LiSc2O3 in C2/m, #12 by r2SCAN -> density 3.89 g/cm³, energy above competing phases 56 meV/atom, cohesive energy 6.21 eV/atom, states at Fermi level 0.33 per eV per atom
La6MoO12 in R-3, #148 by r2SCAN -> density 6.12 g/cm³, energy above competing phases 8 meV/atom, cohesive energy 6.77 eV/atom
NaSr2N in P-3m1, #164 by r2SCAN -> density 2.74 g/cm³, energy above competing phases 8 meV/atom, cohesive energy 2.87 eV/atom, states at Fermi level 0.35 per eV per atom
ScInSe2 in R-3m by r2SCAN+rVV10 -> density 5.27 g/cm³, energy above competing phases 36 meV/atom, cohesive energy 4.43 eV/atom
BiBeO2F in P4mm, #99 by r2SCAN -> density 7.59 g/cm³, energy above competing phases 208 meV/atom, cohesive energy 4.65 eV/atom
MgInN in P-3m1 by r2SCAN+rVV10 -> density 5.10 g/cm³, energy above competing phases 143 meV/atom, cohesive energy 3.51 eV/atom, states at Fermi level 0.16 per eV per atom
Zn2SeCl2 in P-4m2, #115 by r2SCAN+rVV10 -> density 4.04 g/cm³, energy above competing phases 17 meV/atom, cohesive energy 2.91 eV/atom
SrTa4O11 in P6_322, #182 by r2SCAN -> density 7.81 g/cm³, energy above competing phases -15 meV/atom, cohesive energy 7.28 eV/atom